Simulation summary

Task: estimate the rSCAN result for hexagonal In2CuGeO6 [P-6m2].
Answer: net moment 0.1 μB per atom

Q: What does PBE+U give for CsCoNiF6 [Imma]?
A: The net moment is 0.2 μB per atom.

Task: estimate the PBE+U result for monoclinic MnCs2P2O7 [Cc].
Answer: net moment 0.0 μB per atom

Task: estimate the RPBE result for antifluorite potassium hexabromoosmate(IV) (+2% uniaxial strain along [001]).
Answer: net moment 0.2 μB per atom

Q: What does AM05 give for monoclinic Co3Cu2 intermetallic [C2/m] (+1.6% biaxial strain in the (100) plane, other dimensions held)?
A: The net moment is 1.0 μB per atom.

Q: What does LDA give for cubic zinc iron selenide (ZnFe2Se4) [Fd-3m]?
A: The net moment is 0.3 μB per atom.

Task: estimate the PBEsol result for Hf4CrN5 [I4/m] (-3% biaxial strain in the (001) plane) (remark: doubtful).
Answer: net moment 0.2 μB per atom

Task: estimate the r2SCAN result for orthorhombic lanthanum cobalt zinc oxide (La4CoZnO8) [Cmmm].
Answer: net moment 0.0 μB per atom